Computed values

Q: What does r2SCAN give for IrSr₂Si₃ (Fmmm)?
A: The position of the reflectivity dip is 510 nm and the R at the reflectance dip is 30 %.

Task: estimate the r2SCAN result for MgHfB4 (P6/mmm).
Answer: position of the reflectivity dip 400 nm and R at the reflectance dip 33 %

Q: What does r2SCAN give for YAu2Zn3 (P6/mmm)?
A: The position of the reflectivity dip is 500 nm and the R at the reflectance dip is 42 %.

Q: What does r2SCAN give for Hf₃Se₄ (C2/m)?
A: The position of the reflectivity dip is 480 nm and the R at the reflectance dip is 22 %.

Q: What does r2SCAN+rVV10 give for Ba4Pt2Br (R-3m)?
A: The position of the reflectivity dip is 530 nm and the R at the reflectance dip is 13 %.

Task: estimate the r2SCAN result for CaRhAlSi2 (I-4m2).
Answer: position of the reflectivity dip 700 nm and R at the reflectance dip 41 %

Q: What does r2SCAN+U give for WCr₂CuO₈ (Cmmm)?
A: The position of the reflectivity dip is 550 nm and the R at the reflectance dip is 18 %.

Q: What does r2SCAN give for Ga₃NiTa₂ (P6₃/mmc)?
A: The position of the reflectivity dip is 660 nm and the R at the reflectance dip is 47 %.

Q: What does r2SCAN give for Fe4RhPt (F-43m)?
A: The position of the reflectivity dip is 500 nm and the R at the reflectance dip is 54 %.

Q: What does r2SCAN give for Pt₂YCa (Amm2)?
A: The position of the reflectivity dip is 460 nm and the R at the reflectance dip is 47 %.

Q: What does r2SCAN give for PdCuZnIn (F-43m)?
A: The position of the reflectivity dip is 560 nm and the R at the reflectance dip is 31 %.

Q: What does r2SCAN give for AuAgPd₂Sc₄ (R3̄m)?
A: The position of the reflectivity dip is 490 nm and the R at the reflectance dip is 20 %.

Task: estimate the r2SCAN result for BaCaPt2 (P-6m2).
Answer: position of the reflectivity dip 540 nm and R at the reflectance dip 28 %

Task: estimate the r2SCAN result for Pd₄ScLa₂Sb₃ (P4̄m2).
Answer: position of the reflectivity dip 540 nm and R at the reflectance dip 42 %

Task: estimate the r2SCAN result for Rh₂NiNb₂ (C2/m).
Answer: position of the reflectivity dip 430 nm and R at the reflectance dip 58 %

Task: estimate the r2SCAN result for Pt₂HfY₂ (P4/mbm).
Answer: position of the reflectivity dip 400 nm and R at the reflectance dip 39 %